Simulation summary

crystal, space group, method, result
Sc8SbTe3, "Pm, #6", r²SCAN, "electrons per atom (filled shells, Sc 3d) 2.0; band centre from the Fermi level (filled shells, Sc 3d) -1.49 eV; electrons per atom (filled shells, Sb 5s) 1.5; band centre from the Fermi level (filled shells, Sb 5s) -10.24 eV; electrons per atom (filled shells, Sb 5p) 4.0; band centre from the Fermi level (filled shells, Sb 5p) -3.46 eV"
La6Ir2AuTe3, C2/m, r²SCAN+rVV10, "electrons per atom (filled shells, Au 5d) 9.6; band centre from the Fermi level (filled shells, Au 5d) -5.21 eV; electrons per atom (filled shells, Te 5s) 1.6; band centre from the Fermi level (filled shells, Te 5s) -11.38 eV; electrons per atom (filled shells, Te 5p) 4.5; band centre from the Fermi level (filled shells, Te 5p) -3.03 eV"